Computed values

| crystal | space group | case | functional | remark | result |
|---|---|---|---|---|---|
| low-density a-InGaZnO$_{4}$ (ρ = 4.75 g/cm³) | - | O atom (bonded to 2 Ga and 1 Zn; 2.92 Å from the defect) at an O vacancy (charge +2; the missing O was bonded to 2 In and 1 Ga; nearest metals In at 2.1 Å, In at 2.3 Å, Ga at 2.7 Å, Ga at 3.3 Å and Ga at 3.9 Å) | r2SCAN meta-GGA | not checked against measurements; a learned potential made the glass; without the cell's charged background, about 0.2 eV higher per unit of positive charge; with the core hole its sign may differ | initial-state O 1s binding-energy shift (relative to its element's mean in the defect-free film) -0.15 eV; initial-state O 1s binding-energy shift (relative to the same atom without the defect) -0.01 eV |
| bcc Mo Σ13(510)[001] symmetric tilt GB with Cu solute | - | interstitial, 1.32 solute atoms per nm² | PBEsol + Landauer transport | the same calculation in r2SCAN missed its lab check on pure metals' clean boundaries; may not be converged | specific resistance added to the clean boundary's 0.027 fΩ m²; specific resistance 0.587 fΩ m²; mean electron reflection probability 42.7 %; Landauer conductance per area 0.7282 ×10¹⁵ S/m² |
| amorphous SiO2 with 4.1 OH per nm² | - | C atom (in C2H5S; bonded to 2 H, C and S) of the adsorbed product of the step OH* + EtSH → SEt* + H2O, coverage 0.69 per nm² | PBEsol ΔSCF on r2SCAN+rVV10 geometries | its lab check passed, but had no case like this; one small patch, and a learned potential made the glass; the surface is metastable, as it has a lower form; the product may have lower forms | core-level C 1s binding energy (from the vacuum level of the adsorbate-free surface, calibrated to one measured line) 291.16 eV |
| TiC | Fm-3m | interstitial Si | r2SCAN meta-GGA | not checked against measurements | solution energy (against bulk Si) 5.20 eV |
| monoclinic ZrO$_{2}$ | P2$_{1}$/c, #14 | carbon interstitial (C$_{i}$), charge -1, spin 1/2, about C1 symmetry | HSE06 hybrid DFT | this charge is never the stable one | net spin on all the C atoms 0.57 electrons; net spin on all the O atoms 0.30 electrons; net spin on all the Zr atoms 0.14 electrons |
| Ru(hcp)(0001) / TiN(NaCl-type)(111), 7 atomic planes, Ti-terminated / Ru(hcp)(0001) | - | listed from the bottom up, matched at 9:7:9 surface cells, strained by up to 1.6%, each crystal's close-packed rows turned from the last one's by 19° then 19° | LAK + Landauer transport | the same calculation in r2SCAN missed its lab check on sharp joins of pure metals; an idealized interface | specific resistance 2.09 fΩ m²; mean electron reflection probability 78.2 %; Landauer conductance per area 0.3745 ×10¹⁵ S/m² |
| gas-phase dissociative electron attachment e⁻ + Nb(NtBu)Cl3 → Nb(NtBu)Cl2⁻ + Cl | - | - | ωB97M-V//ωB97X-D3(BJ) | not checked against measurements; a ground state's spin is unsure | thermochemical threshold energy at 0 K 2.82 eV |
| adsorbate-free Ru(0001) | - | surface Ru atom (bonded to 9 Ru, and to O of the adsorbate; level with the adsorbate-free surface's top heavy atom; one of 2 alike) beside intact adsorbed SO2, coverage 0.99 per nm² | r2SCAN ΔSCF on r2SCAN+rVV10 geometries | - | core-level Ru 3d5/2 binding energy (from the Fermi level, calibrated to one measured line) 279.86 eV; core-level Ru 3d5/2 binding-energy shift (relative to the substrate's own line) -0.14 eV; initial-state part of the Ru 3d5/2 shift (relative to the substrate's own line) -0.07 eV; final-state (screening) part of the Ru 3d5/2 shift (relative to the substrate's own line) -0.07 eV |
| second transition state in the aqueous cleavage of the Si-Cl bond of Si(OH)3-Cl by acid hydrolysis with H3O⁺ | - | 3 further explicit waters, etchant at 1 mol/L, associative path; at this point: Si-Cl breaks and H transfer | B3LYP-D4/C-PCM | - | Si-Cl distance (bond to the leaving group) 2.533 Å; magnitude of the imaginary frequency 387 cm-1 |
| clean tungsten (110) surface | - | tetrakis(dimethylamido)hafnium adsorbed on a full inhibitor layer of benzenethiol (bound by PhSH → C6H5* + S* + ½ H2; 2.0 per nm²), less one molecule per cell,, 1.48 nm² cell | r2SCAN+rVV10 | - | shortest distance from the molecule's Hf to an inhibitor's S 2.83 Å; shortest distance from the molecule's N to the surface's W 2.23 Å; height of the precursor's Hf above the undisturbed layer's top heavy atom 0.9 Å; net Bader charge of the adsorbed molecule -0.06 e |
| single fluorine atom substituted into the niobium lattice 2.2 Å beneath the (110) face | - | F relaxes off the site | rev-vdW-DF2 | this method missed its lab check on pure metals | substitution energy (F taken from gaseous HF minus ½ H2, Nb returned to solid Nb) 2.02 eV; segregation energy (from the like site 4.6 Å deep, negative if this site is favored) 0.22 eV |
| O-site N dopant in amorphous InGaZnO (In/Ga/Zn = 1/1/4) | - | - | HSE06 hybrid DFT | a learned potential made the glass; not checked against measurements, and a related check on crystals missed; a single hole may be bound too weakly | standard deviation over sites of the transition level (+1/0) 0.38 eV; standard deviation over sites of the transition level (0/-1) 0.33 eV; standard deviation over sites of the transition level above valence band (+1/0) 0.36 eV; standard deviation over sites of the transition level above valence band (0/-1) 0.33 eV |
| AlH$_{3}$(N(CH$_{3}$)$_{3}$) on the Al-terminated RuAl(100) surface | - | - | rev-vdW-DF2 | this method missed its lab check | adsorption energy (negative if bound) -2.11 eV; formation energy (against Al(s), CH4(g), NH3(g) and H2(g)) 0.50 eV |
| HCHO adsorbed on Si-terminated MnP-type RhSi(011) (axes b < a < c) | - | - | RPBE//rev-vdW-DF2 | the same calculation in rev-vdW-DF2 missed its lab check | adsorption energy (negative if bound) -0.96 eV; formation energy (against CH4(g), H2O(g) and H2(g)) 1.41 eV |
| a-Al$_{2}$O$_{3}$ with OH coverage of 7.2 nm⁻² | - | surface O atom (bonded to 3 Al, and to Zn of the adsorbate; 2.7 Å below the adsorbate-free surface's top heavy atom; one of 2 alike) beside reacted ZnEt2 (split into C2H5Zn (on O) and C2H5 (on Al)), coverage 0.45 per nm² | r2SCAN+rVV10 | one small patch, and a learned potential made the glass; the surface is metastable, as it has a lower form; other products may be lower | shortest bond length O-Al 1.77 Å; longest bond length O-Al 2.00 Å; bond length O-Zn (to the adsorbate) 2.20 Å |
| diamond cubic Si | Fd-3m | As on Si's site next to Ga on Si's site, in its lowest form at each charge | DD-r2SCAN | - | isotropic principal value of the elastic dipole (positive if it expands the crystal) (charge 0) 3.0 eV |
| YAl$_{3}$N$_{4}$ | Cm, #8 | zirconium replacing aluminum (Zr$_{Al}$), an ordered alloy, on the 2a site with 4 N neighbours at a mean 1.95 Å, in the growth that favours it most, with chemical potentials relative to the elements of -3.08 eV for Zr and -2.23 eV for Al | r2SCAN with HSE06 band edges | the host itself is unstable; the chemical potentials are unsure; not checked against measurements | formation energy with Fermi level at valence band top (charge +1) -2.01 eV; formation energy with Fermi level at valence band top (charge -1) 5.42 eV; formation energy with Fermi level in mid gap -0.16 eV |
| reaction GeH(GeH$_{3}$)(OH)-GeH$_{3}$ + HF$_{2}$⁻ (Ge-Ge cleavage, aqueous, Ge cluster model) | - | 3 further explicit waters, etchant at 1 mol/L, direct path with no adduct | r2SCAN-D4/SMD//B3LYP-D4 | this method missed its lab check; ωB97M-V's barriers for Ge and SiGe are far above those from measured etch rates | Gibbs energy barrier at 25 °C (largest rise from the reactants or any minimum reached first) 111.8 kJ/mol; log10 of the Eyring rate per bond in s⁻¹ (25 °C, 1 mol/L of etchant) -6.8 |
| baddeleyite-type HfO$_{2}$ | - | defect pair of nitrogen replacing oxygen and nitrogen replacing oxygen (N$_{O}$–N$_{O}$), charge +2, spin 1, on the O site with 3 Hf at a mean 2.08 Å and the O site with 3 Hf at a mean 2.08 Å, about C1 symmetry, nucleus: Hf with 6 O at 2.06 to 2.22 Å and 1 N at 2.26 Å, 2.26 Å from the atom with the most spin | HSE06 hybrid DFT | the isotropic part lacks core polarization | isotropic ¹⁷⁷Hf hyperfine coupling a 31.1 MHz; axial ¹⁷⁷Hf hyperfine coupling b (A∥ = a + 2b) 3.63 MHz |
| (EtCp)Ir(CO)₂-based thermal Ir ALD on the Ir(111) substrate with HCHO as counter-reactant | - | doses: 10 Pa for 2 s then 100 Pa for 10 s, with 5 s purges | a mean-field microkinetic model on rev-vdW-DF2 (worse than guessing on published processes) | this model missed its lab check; the precursor already loosens a ligand as it lands; the model has no sink for the precursor's carbon, so any that stays limits growth; by-products leave only because the model's crowding weakens their binding; self-limited growth, with solid C favoured; not yet steady; may be a numerical spike | net Ir growth per cycle (100 °C) 0.38 atoms/nm² |
| amorphous indium gallium zinc oxide with an atomic ratio of In:Ga:Zn = 1:1:2 | - | Zn atom (bonded to 4 O at 1.90 to 2.09 Å), defect-free, quenched sample 5 | LAK on r2SCAN geometries | such values missed their lab check; a learned potential made the glass | quadrupole coupling C_Q of ⁶⁷Zn 23.2 MHz |
| PtAl | P213 | free-standing 0.56 nm thick (111) film, 8 atomic layers, unlike faces with the top one Pt-terminated and cut 0.87 Å above the next Al layer | RPBE on rescaled r2SCAN geometries | not checked against measurements | excess energy over the bulk crystal (0 K) 0.514 eV/atom; excess energy per nominal surface area (0 K) 1.56 J/m² |
| silyl-transfer reaction RhH(CO)$_{4}$ + Si$_{2}$H$_{6}$ → Rh(SiH$_{3}$)(CO)$_{4}$ + SiH$_{4}$ in the gas phase | - | - | ωB97M-V//ωB97X-D3(BJ) | not checked against measurements | activation enthalpy at 298 K (from separated reactants, singlet path) 217.9 kJ/mol |
| β-Si$_{3}$N$_{4}$ | - | carbon replacing silicon (C$_{Si}$), charge -2, C relaxed off the site | HSE06 hybrid DFT | - | distance from C to N (the 4th nearest N among the neighbors of C and of its starting site) 2.82 Å; stretching force constant between C and N (the 4th nearest N among the neighbors of C and of its starting site) 0.0 eV/Å² |